Crystal & System & Functional & Remark & Gibbs free energy of the reactant complex relative to the separated reactants at 25 °C [kJ mol⁻¹] & Free energy of the Si–N bond-forming transition state TS1 relative to the isolated reactants at 25 °C [kJ mol⁻¹] & ΔG of the first intermediate (adduct) vs. separated reactants at 25 °C [kJ mol⁻¹] & Gibbs energy of the 2nd intermediate with respect to the infinitely separated reactants at 25 °C (bond ruptured, new group attached to the centre) [kJ mol⁻¹] & Free energy of the third activated complex (H transfer) relative to the sum of the individual reactant free energies at 25 °C [kJ mol⁻¹] & G$_{rel}$ of the product complex (25 °C, reference: infinitely separated reactants) [kJ mol⁻¹] \\
\hline
the aqueous cleavage of the Si-Ge bond of Si(GeH3)(OH)2-GeH3 (a cluster model of SiGe) by NH3 & 3 further explicit waters, etchant at 1 mol/L, associative path & LC-ωPBE-D3(BJ)/SMD//B3LYP-D4 & this method missed its lab check & 21.5 & 50.4 & 46.1 & 86.8 & 84.3 & -28.3 \\